Simulation summary

DFT-LDA run on Co at the symmetric tilt GB in hcp Ru with boundary plane (10-12) and tilt axis [1-210], replacing Ru, 1.46 solute atoms per nm² (remark: the functionals differ on the solute's moment) finished: m_Co, magnetic moment of the Co solute = 0.00 μB